First-principles data

According to r2SCAN, beryllium manganese selenide (Be3MnSe4) [#121] has a largest site-resolved magnetic moment of 4.23 Bohr magnetons, a magnetization of 0.00 T and an energy change from FM to the most stable non-FM ordering of -8 meV per magnetic atom. At the r2SCAN level, titanium niobium vanadium oxide (TiNbVO6) [#12] shows a largest site-resolved magnetic moment of 1.38 Bohr magnetons, a magnetization of 0.00 T and an energy change from FM to the most stable non-FM ordering of -1 meV per magnetic atom. At the r2SCAN+U level, Bi3Mn4InO14 [R32] shows a largest site-resolved magnetic moment of 2.69 Bohr magnetons, a magnetization of 0.00 T and an energy change from FM to the most stable non-FM ordering of -7 meV per magnetic atom. At the r2SCAN+U level, platinum vanadium oxide (PtVO4) [#26] (remark: the magnetic order is undecided) shows a largest site-resolved magnetic moment of 0.84 Bohr magnetons, a magnetization of 0.00 T and an energy change from FM to the most stable non-FM ordering of -1 meV per magnetic atom.